formula	symmetry	system	theory	remark	isotropic hyperfine parameter a for ²⁷Al [MHz]	axial part b of the aluminum-27 hyperfine interaction (A∥ = A_iso + 2b) [MHz]
AlN	-	Sc incorporated on the Al sublattice next to Ge incorporated on the Al sublattice, charge 0, spin 1/2, about C1 symmetry, nucleus: Al with 4 N at 1.88 to 1.89 Å, 3.17 Å from the atom with the most spin	DD-PBE0 on HSE06 geometries	this charge is never the stable one; the isotropic part lacks core polarization	32.1	2.06
alpha-Al2O3	R-3c	Mo incorporated on the Al sublattice, charge -1, spin 1, about C3 symmetry, nucleus: Al with 6 O at 1.85 to 2.00 Å, 3.57 Å from the atom with the most spin, mean of 3 alike	r²SCAN on HSE06 geometries	the isotropic part lacks core polarization	6.78	0.69